HSE06@PBE run on alpha-lead(II) oxide (P4/nmm), 2D slab, 1 layer finished: E_vac − E_VBM = 5.45 eV
PET-OMat-S (machine-learned potential) run on SnSb₂S₂Te₂ (R3̄m) finished: bulk modulus B = 50 GPa
GGA-PBE run on anti-CdI2-type tantalum hemicarbide, (112̄0)-oriented surface, 7.7 Å film finished: work function φ = 3.59 eV
GGA-PBEsol run on vanadium nickel silicide VNiSi (F4̄3m), Va_V×, 24-atom cell, from the pure elements finished: ΔEf = 0.33 eV
optB88-vdW run on ordered GeSe₀.₅Te₀.₅ (Pmc2₁) finished: directionally averaged hole effective mass (harmonic mean) = 0.458 m_0
AM05 run on rhenium ruthenium boride Re₂RuB₂ (P4/mbm) finished: DOS within ~0.4 eV of EF = 0.591 states/eV per atom
HSE06 hybrid DFT run on zinc-blende Si₀.₅Ge₀.₅ (F4̄3m), (110)-oriented surface, 6.0 Å film, hydrogen-capped finished: E_vac − E_VBM = 5.18 eV
SevenNet-l3i5 (machine-learned potential) run on tin silicide Sn₅Si₇ (Cm) finished: ΔEf = 0.16 eV per atom
r2SCAN meta-GGA run on platinum nickel silicide PtNiSi₂ (Pmn2₁), (010)-oriented surface, 10.8 Å film finished: surface energy σ = 1.91 J/m²
GGA-PBEsol run on Mg3SbBi (P3m1), Li substituting for Mg (next to 3 Bi and 3 Sb), under -0.8% of biaxial strain in the (0001) plane, 1 in 18 finished: lattice constant a = 4.566 Å, lattice parameter c = 7.268 Å, average of the 6 shortest interatomic distances from the doping site = 3.100 Å, relative change in volume per atom = -0.304 %
PET-OMAD-S (machine-learned potential) run on Pb3S2Se (Imm2) (remark: doubtful) finished: modulus of rigidity (Hill average) = 23.83 GPa, Young's modulus E in the Hill approximation = 61.89 GPa, polycrystalline Poisson's ratio ν (Hill average) = 0.299, longitudinal sound speed in the polycrystalline material = 3.232 km s⁻¹, polycrystalline transverse sound velocity = 1.732 km s⁻¹, Debye characteristic temperature from elastic data = 192.8 K
optB86b-vdW run on ordered Mg₀.₅Cd₀.₅Cl₂ (C2/m) finished: effective mass of electrons = 0.44 m_0